DFT results

Q: What does r2SCAN meta-GGA give for neutral interstitial C (C_i) in Fe3ZnAl4 in P4/mmm (32-atom cell) (remark: doubtful)?
A: The average DOS within approximately ±0.4 eV of the Fermi level is 0.376 states/eV per atom, the spin polarization near the Fermi level is -9.60 %, the M_tot per cell is 8.181 μ_B and the maximum site-projected spin moment is 2.316 μ_B.

Q: What does DFT (PBEsol) give for Pd2Au8Ag in C2/m?
A: The average DOS within approximately ±0.4 eV of the Fermi level is 0.326 states/eV per atom.

Q: What does DFT (PBEsol) give for the neutral Ir vacancy (V_Ir) in Ta2IrAl3 in P63/mmc (36-atom cell)?
A: The average DOS within approximately ±0.4 eV of the Fermi level is 0.557 states/eV per atom.

Q: What does r2SCAN+rVV10 give for Ni5Al2Ge in C2/m?
A: The average DOS within approximately ±0.4 eV of the Fermi level is 0.550 states/eV per atom.

Task: estimate the DFT-LDA result for Ta4Nb2C5 in C2/m.
Answer: average DOS within approximately ±0.4 eV of the Fermi level 0.346 states/eV per atom

Task: estimate the HSE06 hybrid DFT result for the neutral Ir vacancy (V_Ir) in CaLaIr in Pnma (24-atom cell).
Answer: average DOS within approximately ±0.4 eV of the Fermi level 0.539 states/eV per atom

Q: What does vdW-DF2 give for a neutral Sn interstitial in V2SnO6 in P-31m (27-atom cell)?
A: The average DOS within approximately ±0.4 eV of the Fermi level is 0.507 states/eV per atom, the spin polarization near the Fermi level is 34.65 %, the M_tot per cell is 5.621 μ_B and the maximum site-projected spin moment is 0.891 μ_B.

Task: estimate the DFT (PBEsol) result for Mo substituting for Mn in MnCo2Ge in Fm-3m (1 in 8).
Answer: average DOS within approximately ±0.4 eV of the Fermi level 0.497 states/eV per atom, spin polarization near the Fermi level 33.65 %, M_tot per cell 39 μ_B and maximum site-projected spin moment 3.077 μ_B

Q: What does r2SCAN+D3(BJ)-ATM+SOC give for Ta-site La (La_Ta) (site 2 of 2) in 1T'-tantalum ditelluride in C2/m (11.1% La) (remark: doubtful: the cells may differ in a second way, such as a distortion that only some of them made, so their differences needn't come from the stated change)?
A: The average DOS within approximately ±0.4 eV of the Fermi level is 0.437 states/eV per atom.

Q: What does HSE06 hybrid DFT give for the neutral Ge vacancy (V_Ge) (site 3 of 6) in SnGe6 in R-3m (42-atom cell)?
A: The average DOS within approximately ±0.4 eV of the Fermi level is 0.126 states/eV per atom.

Task: estimate the optB88-vdW result for Pd-site Zn (Zn_Pd) (site 1 of 3) in Pd4Ni2Ge2Si in Amm2 (1 in 16).
Answer: average DOS within approximately ±0.4 eV of the Fermi level 0.232 states/eV per atom

Q: What does rMS-RPBEl give for Ag substituting for Al (site 1 of 2) in D022 NbAl3 in I4/mmm (1 in 27)?
A: The average DOS within approximately ±0.4 eV of the Fermi level is 0.271 states/eV per atom.

Task: estimate the DFT-LDA result for TaSn2PtSe8 in P3m1.
Answer: average DOS within approximately ±0.4 eV of the Fermi level 0.241 states/eV per atom

Q: What does HSE12s give for NiAs-type IrSn in P63/mmc?
A: The average DOS within approximately ±0.4 eV of the Fermi level is 0.309 states/eV per atom.

Task: estimate the r2SCAN meta-GGA result for ordered Sn0.25Ge0.75 in C2.
Answer: average DOS within approximately ±0.4 eV of the Fermi level 0.038 states/eV per atom

Task: estimate the HSEsol result for Bi-site Cd (Cd_Bi) in Ca5Bi3 in P63/mcm (1 in 12).
Answer: average DOS within approximately ±0.4 eV of the Fermi level 0.226 states/eV per atom